Calculated properties

W₇Mo₅ (No. 65), rhenium at the tungsten position (Re_W) (site 2 of 3), 1 in 14 by HSE06 => energy of substitution -0.01 eV
Co₂WSi₃ (No. 115), niobium at the tungsten position (Nb_W), 1 in 4 by vdW-DF3-opt1 => energy of substitution -0.64 eV
chalcopyrite MgSiAs₂ (No. 122), lutetium at the magnesium position (Lu_Mg), 1 in 16 by AM05 (remark: doubtful: it includes the strain energy of another functional's geometry) => energy of substitution 0.54 eV
Mg₂Cd₄S₃Se₃ (No. 10), arsenic at the selenium position (As_Se) (next to 2 Cd and 4 Mg), 1 in 6 by HSE06 (remark: doubtful: it includes the strain energy of another functional's geometry) => energy of substitution 2.58 eV
CoAl4 (I4/mmm), Ga substituting for Al (12-fold site), 1 in 36 by r²SCAN => energy of substitution 0.14 eV
Hf₆PdIn₂ (No. 189), cadmium at the indium position (Cd_In), 1 in 6 by LDA (remark: doubtful: it includes the strain energy of another functional's geometry) => energy of substitution 0.71 eV
chalcopyrite CuAlS₂ (No. 122), antimony at the sulfur position (Sb_S), 1 in 16 by HSE06 (remark: doubtful: it includes the strain energy of another functional's geometry) => energy of substitution 3.27 eV
Mn₂FeCo (No. 25), copper at the manganese position (Cu_Mn) (next to 2 Co, 4 Fe and 6 Mn), 1 in 16 by PBEsol (remark: doubtful) => energy of substitution 1.04 eV
InAl₃N₄ (No. 65), cadmium at the indium position (Cd_In), 1 in 4 by HSE06 (remark: doubtful: it includes the strain energy of another functional's geometry) => energy of substitution 2.48 eV
SnSi2N4 (Pm), Sb substituting for Si (site 3 of 4), 1 in 8 by r²SCAN => energy of substitution 6.25 eV
Ru₆NiAl₇ (No. 148), indium at the aluminum position (In_Al) (next to 2 Ni and 6 Ru), 1 in 14 by PET-MAD-S 1.6 (machine-learned potential) => energy of substitution 2.00 eV
Mo (Im-3m), Ti substituting for Mo, 1 in 32 by PBEsol (remark: doubtful) => energy of substitution -0.96 eV
Ba3FeN3 (P63/m), P substituting for N, 1 in 12 by PBEsol => energy of substitution 0.48 eV
Zn₂GaNO₂ (No. 36), germanium at the gallium position (Ge_Ga), 1 in 6 by PBEsol => energy of substitution 1.10 eV
IrAs₃ (No. 204), rhodium at the iridium position (Rh_Ir), 1 in 8 by PET-OMat-S (machine-learned potential) => energy of substitution -0.13 eV
CdO (No. 225), lead at the cadmium position (Pb_Cd), 1 in 16 by vdW-DF-C09 (remark: doubtful: it includes the strain energy of another functional's geometry) => energy of substitution 0.51 eV